Simulation summary

In2Ti2Ta2N3 (R-3m)
functional: DFT-r2SCAN
density: 9.91 g/cm³
energy above competing phases: 101 meV/atom
cohesive energy: 6.05 eV/atom
states at Fermi level: 0.32 per eV per atom

RhIrGe (Pnma)
functional: DFT-r2SCAN
density: 14.40 g/cm³
energy above competing phases: 81 meV/atom
cohesive energy: 5.77 eV/atom
states at Fermi level: 0.57 per eV per atom

KNaAgSeCl (Cmc2₁)
functional: r2SCAN+rVV10
density: 3.67 g/cm³
energy above competing phases: 60 meV/atom
cohesive energy: 3.14 eV/atom

PrPtSn (P6̄2m)
functional: DFT-r2SCAN
density: 10.78 g/cm³
energy above competing phases: -102 meV/atom
states at Fermi level: 0.29 per eV per atom

CuNb₈Si₂S₁₆F₆ (R3m)
functional: vdW-DF3-opt2
density: 3.85 g/cm³
energy above competing phases: 35 meV/atom
states at Fermi level: 0.38 per eV per atom

NaOsO₃ (P2₁/m)
functional: DFT-r2SCAN
density: 7.99 g/cm³
energy above competing phases: 6 meV/atom
cohesive energy: 4.98 eV/atom

La4AsN3 (Pmmn)
functional: DFT-r2SCAN
density: 6.41 g/cm³
cohesive energy: 5.64 eV/atom
states at Fermi level: 0.023 per eV per atom

RaSnO₃ (Pm3̄m)
functional: r2SCAN+rVV10
density: 9.02 g/cm³
energy above competing phases: -35 meV/atom
cohesive energy: 5.20 eV/atom